Formula & Space group & Case & Functional & Remark & Isotropic ¹³C hyperfine coupling a [MHz] & Axial ¹³C hyperfine coupling b (A∥ = a + 2b) [MHz] & Net spin on the atom (in its Voronoi cell) [electrons] \\
\hline
4H-SiC & P63mc & Co on Si's site, 4H polytype, charge -1, spin 2, on the hexagonal site of Si, about Cs symmetry, nucleus: C with 4 Si at 1.88 to 1.89 Å, 4.77 Å from the atom with the most spin, mean of 2 alike & PBEsol on HSE06 geometries & the ground state is unsure; not a gapped ground state in this method & 2.89 & 0.62 & 0.020 \\